Calculated properties

crystal & space group & system & theory & remark & ⁹¹Zr anisotropic hyperfine coupling constant b (A∥ = a + 2b) [MHz] \\
\hline
monoclinic ZrO$_{2}$ & P2$_{1}$/c, monoclinic & Al substitutional on Zr adjacent to a F interstitial, charge -1, spin 1/2, about C1 symmetry, nucleus: Zr with 8 O at 2.05 to 2.36 Å, 2.23 Å from the atom with the most spin & HSE06 hybrid DFT & this charge is never the stable one; the isotropic part lacks core polarization & 0.41 \\